DFT (r2SCAN) gives AuPt2Sr5 [I4/mcm, no. 140] a bulk modulus B_0 of 36 GPa.

DFT (r2SCAN) gives MnCr [Pm-3m, no. 221] a bulk modulus B_0 of 84 GPa.